Simulation summary

1. LaCo5Al2 (I4/mmm): DFT-PBEsol density of states within about 0.2 eV of the Fermi level 1.006 states/eV per atom, spin polarisation near the Fermi level -43.41 %, shear modulus (Hill average) 62.79 GPa, Young's modulus (Hill average) 164.6 GPa, elastic constant C11 234.3 GPa, elastic constant C12 71.63 GPa